First-principles data

crystal, system, functional, remark, lowest principal elastic dipole moment at charge +4 and EF = Ev (positive sign: defect expands the lattice) [eV], "elastic dipole tensor, middle principal component, q = +4, EF at VBM, positive if the defect expands the lattice [eV]", "P1 in the +4 charge state for EF = Ev (elastic dipole principal values ordered P1 ≥ P2 ≥ P3, positive for dilatation of the crystal) [eV]"
m-hafnia, "interstitial Zr atom, most stable configuration on the diffusion path", r2SCAN, a rival form or path lies close; not checked against measurements, 15.9, 29.6, 34.8